[r2SCAN] (101̄0) VHf₆As₂ surface [No. 189], 19.1 Å film: calculated E_gap = 0.00 eV
[LDA] (110) Ta₂BaO₆ surface [No. 12], 14.3 Å film: calculated E_gap = 4.10 eV; vs expt.: bulk Ta2BaO6 (orthorhombic): band gap 4.1 eV
[HSE06] CoIr₃, slab model of the (100) surface, about 8 Å thick, with Fe for the outermost Co: calculated E_gap = 0.00 eV
[r2SCAN] Ti2SiGe3 [Pm]: calculated E_gap = 0.00 eV
[HSE06@PBE] (101̄0) Ga₆SbAs₅ surface [No. 157], 12.1 Å film: calculated E_gap = 1.58 eV
[HSE06] (112̄0) CoCsF₃ surface [No. 194], 6.2 Å film (remark: doubtful: the cells may be in different spin or electronic states, so their differences needn't come from the stated change): calculated E_gap = 4.21 eV
[HISS] (001) BeP₂ surface [No. 15], 3.7 Å film (remark: doubtful: the gap is so narrow that the bands may be crossed or inverted): calculated E_gap = 0.11 eV
[r²SCAN+D4] InBi3Te4 [I4/mmm], (100) surface, 9.6 Å film: calculated E_gap = 0.00 eV